crystal, space group, functional, remark, electron effective mass [m_e]
RhCsS₂, R3m, hybrid DFT (HSE06), -, 0.46
ordered Sn₀.₅Ge₀.₅SSe, Cm, r²SCAN+D3(BJ), doubtful, 0.39